Simulation summary

compound  symmetry  case  method  result
Mo2LaSi2C  #123  uniaxial strain ∥ [110]: +0.8%  DFT (PBEsol)  atomic volume 16.0 Å3/atom
Rh9V2Hf  #164  +1.6% (0001) biaxial strain  DFT (r2SCAN)  unit-cell parameter a 5.495 Å; lattice constant c 6.559 Å; D_calc 11.68 g/cm^3; avg. NN distance r_NN 2.664 Å; minimum first-shell distance around V 2.656 Å; distance from V to its farthest first-shell neighbor 2.749 Å